GGA-PBEsol gives hexagonal KLaO2 (No. 194) a softest optical mode frequency at q = 0 (negative if unstable) of 35.81 1/cm, an average ε_∞ of 3.747, a directionally averaged long-wavelength refractive index of 1.936 and an optical anisotropy Δn (n_e − n_o) of -0.211.

HSE gives tetragonal Mg2YSi2 (No. 123) ((001) biaxial strain, ε = -0.8%) a softest optical mode frequency at q = 0 (negative if unstable) of 152.3 1/cm.

r²SCAN gives orthorhombic TiRh (No. 65) an electrical resistivity at 300 K of 36.5 micro-ohm cm.

r²SCAN gives cubic Mg4HfSnO8 (No. 216) an E_f of -2.86 eV/atom.

HSE predicts that rhombohedral CsBiSeTe (No. 160) has a theoretical minimum direct band gap of 1.921 eV.

HSE predicts that orthorhombic PtAu5 (No. 65) has a near-Fermi-level density of states (DOS, window half-width ≈ 0.2 eV) of 0.229 states/eV per atom.

EAM (force field) predicts that Ag5Cu3 (P4/mmm) (remark: without LO-TO splitting) has a maximum zone-center phonon frequency (no LO-TO splitting) of 202 1/cm.

HSE predicts that monoclinic ordered InGaS2.5Se0.5 (No. 5) (uniaxial strain ε = -4.5% along [100]) has a softest optical mode frequency at q = 0 (negative if unstable) of 51.57 1/cm.

GGA-PBEsol gives CaAl2Si2O8 (P-3) a G_VRH of 46.11 GPa, an E_VRH of 120.3 GPa, an elastic stiffness constant C11 of 189.2 GPa, an elastic stiffness constant C12 of 83.87 GPa and an elastic stiffness constant C13 of 57.07 GPa. When CaAl2Si2O8 (Ca-feldspar, P-1) is measured, the Young's modulus is 99 GPa. When CaAl2Si2O8 (anorthite, P-1) is measured, the shear modulus is 39.9 GPa (298 K, Voigt-Reuss-Hill average).

r2SCAN+D3(BJ)-ATM predicts that Nb2GaC MAX phase (No. 194) ((11-20) biaxial strain, ε = -1.2%) has a near-Fermi-level density of states (DOS, window half-width ≈ 0.2 eV) of 0.417 states/eV per atom, a strain energy of 4.633 meV atom⁻¹ and a direction-averaged in-plane stress σ_ip (positive for tension) of -4.482 GPa.

HSE12s gives CsAlTe2 (C2/c) an electron effective mass of 0.66 mₑ.

SevenNet-0 (machine-learned potential) gives orthorhombic CoAsTe (No. 31) a G_VRH of 25.50 GPa, an E_VRH of 70.16 GPa, a Poisson's ratio ν_H in the Hill approximation of 0.376, a longitudinal wave velocity of the polycrystalline aggregate of 4.052 km/s, a polycrystalline shear wave velocity of 1.808 km/s and a Debye characteristic temperature from elastic data of 229.4 K.

r2SCAN+D3(BJ) gives K2NaRhI4Br2 (C2/m) an E_f of -1.36 eV/atom.

PBEsol+D3 predicts that β-HgS (No. 216) (uniaxial strain ε = +0.5% along [001]) (remark: doubtful: the differences between the cells may be largely numerical noise or rounding) has a softest optical mode frequency at q = 0 (negative if unstable) of 214.6 1/cm.

r²SCAN predicts that trigonal In3BN3P (No. 156) ((11-20) biaxial strain, ε = +1%) has a strain energy of 2.565 meV atom⁻¹ and a direction-averaged in-plane stress σ_ip (positive for tension) of 2.800 GPa.

GGA-PBEsol predicts that orthorhombic Li2Ge (No. 63) has a near-Fermi-level density of states (DOS, window half-width ≈ 0.2 eV) of 0.219 states/eV per atom.

WC predicts that tetragonal Mg3CuZn2 (No. 123) has an out-of-plane (c-axis) ρλ product of 8.553 10⁻¹⁶ Ω m².

PET-OMat-S+D3(BJ) (machine-learned potential) gives PbSb2O6-type CaSb2O6 (P-31m) (-3% biaxial strain in the (0001) plane) a strain energy of 24.38 meV atom⁻¹ and a direction-averaged in-plane stress σ_ip (positive for tension) of -9.800 GPa.

HISS gives orthorhombic FrPdSe2 (No. 63) a theoretical electronic band gap of 0.00 eV.

HSE predicts that hexagonal Cd2MnS3 (No. 186) (remark: not the ground state) has a V/N of 24.6 Å^3/atom.

r2SCAN+SOC gives monoclinic LaYTl2Te2S2 (No. 10) a V/N of 32.9 Å^3/atom.

HISS predicts that cubic CoNi7 (No. 225) has a theoretical electronic band gap of 0.00 eV.

GGA-PBEsol predicts that tetragonal ordered Sc0.5In0.5N (No. 141) (P = 2.5 GPa) (remark: without LO-TO splitting) has a maximum zone-center phonon frequency (no LO-TO splitting) of 515 1/cm.

r²SCAN gives trigonal InGa2Al3Sb6 (No. 156) (P = 2 GPa) (remark: without LO-TO splitting) a maximum zone-center phonon frequency (no LO-TO splitting) of 341 1/cm.

r²SCAN gives orthorhombic ordered In0.5Ga0.25Al0.25Sb (No. 25) a softest optical mode frequency at q = 0 (negative if unstable) of 37.88 1/cm, a directionally averaged lattice thermal conductivity κ_L at 300 K of 12.38 W/(m·K) and an average lattice thermal conductivity of the isotopically pure crystal at 300 K of 12.49 W/(m·K).

HSE predicts that monoclinic YCuAg (No. 12) (remark: doubtful: it includes the strain energy of another functional's geometry) has an E_f of -0.29 eV/atom.

PET-OMat-S (machine-learned potential) gives TlMnF6 (R-3) (on the lattice of TlCoF6) a softest optical mode frequency at q = 0 (negative if unstable) of -573.1 1/cm.

GGA-PBEsol predicts that monoclinic ordered Cd0.2Mg0.6Zn0.2S0.2Te0.8 (No. 8) has a longitudinal wave velocity of the polycrystalline aggregate of 3.769 km/s, a polycrystalline shear wave velocity of 1.831 km/s and a Debye characteristic temperature from elastic data of 196.8 K.

PET-OMAD-S (machine-learned potential) gives tetragonal Nb2VRh (No. 123) (+4.5% (001) biaxial strain, out-of-plane dimension fixed) a strain energy of 76.85 meV atom⁻¹ and a direction-averaged in-plane stress σ_ip (positive for tension) of 16.30 GPa.

GGA-PBEsol gives orthorhombic SrMgPdSn2 (No. 22) a near-Fermi-level density of states (DOS, window half-width ≈ 0.4 eV) of 0.436 states/eV per atom and an ω_max(Γ) of the simulation cell of 268.9 1/cm.

r²SCAN gives stannite Cu2ZnGeTe4 (uniaxial strain ε = -3% along [110]) a strain energy of 5.526 meV atom⁻¹ and a uniaxial stress (tension positive) of -2.187 GPa.

GGA-PBEsol gives monoclinic ordered Ba0.2Sr0.4Ca0.4O (No. 12) a softest optical mode frequency at q = 0 (negative if unstable) of 70.93 1/cm, an average ε_∞ of 4.004 and a directionally averaged long-wavelength refractive index of 2.001.